C7H4BrN [P21/c]; r2SCAN+rVV10; splitting of the top two valence bands 0.00 eV
Cu2HgSiS4 [I-42m]; DFT-r2SCAN; splitting of the top two valence bands 0.00 eV
In5GaS6 [P21/m]; DFT-r2SCAN; splitting of the top two valence bands 0.25 eV
Rb4ThMo4O16 [C2/c]; DFT-r2SCAN; splitting of the top two valence bands 0.00 eV
KPd2O3 [R-3m]; DFT-r2SCAN; splitting of the top two valence bands 0.00 eV
KSrHgBi [F-43m]; r2SCAN+rVV10; splitting of the top two valence bands 0.49 eV
La2CBr2 [R-3m]; r2SCAN+rVV10; splitting of the top two valence bands 0.13 eV
NaAcOsO6 [P312]; DFT-r2SCAN; splitting of the top two valence bands 0.05 eV